Simulation summary

1. β-PbF2(111), reaction Pb(NMe2)* + F* → Pb vacancy + PbF(NMe2)(g) at a top Pb atom (originally bonded to 7 F), 1.35 nm² cell: rev-vdW-DF2//r2SCAN+rVV10 (remark: not checked against measurements; may include a rearrangement of the surface; the vacancy's form may be peculiar to r2SCAN+rVV10) desorption energy of the etch product 2.23 eV
2. F-terminated bixbyite In$_2$O$_3$(111) (3.4 F nm⁻²), reaction In(OCH3)2* + F* → In vacancy + InF(OCH3)2(g) at a top In atom (originally bonded to 3 O and 3 F), lateral cell area of 1.78 nm²: ωB97M-V//r2SCAN+rVV10 (remark: not checked against measurements) desorption energy of the etch product 7.19 eV